We ran HSE06//r2SCAN+rVV10 on the removal of one surface atom as CH2(g) on initially bare diamond(100), with symmetric dimers (2×1), after adsorbing 4.0 H per nm² (1.01 nm² cell) (remark: not checked against measurements; an upper bound; r2SCAN+rVV10's magnetism here may be an artefact) and found that its lowest removal energy found among the sites, with any ligands supplied by the surface is 10.51 eV.

We ran RPBE//r2SCAN+rVV10 on the removal of one surface atom as GeBr2(g) on bare buckled-dimer Ge(100), p(2×2) cell, following HBr adsorption to 1.6 × 10¹⁴ molecules cm⁻² (A = 1.28 nm² per surface cell) (remark: not checked against measurements; an upper bound) and found that its lowest removal energy found among the sites, with any ligands supplied by the surface is 2.36 eV.

When the removal of one surface atom as Cu(g) on initially clean Cu(110) after adsorption of 8.4 F atoms per nm² (A = 0.72 nm² per surface cell) is calculated with rev-vdW-DF2//r2SCAN+rVV10 (remark: not checked against measurements; an upper bound), the lowest removal energy found among the sites, with any ligands supplied by the surface is 3.81 eV.

We ran RPBE//r2SCAN+rVV10 on the removal of one surface atom as H2O(g) on initially bare MgO(100), after adsorbing 8.5 HBr per nm² (1.41 nm² cell) (remark: not checked against measurements; a rebuilt layer, which a real surface needn't reach; an upper bound) and found that its lowest removal energy found among the sites, with any ligands supplied by the surface is 1.66 eV.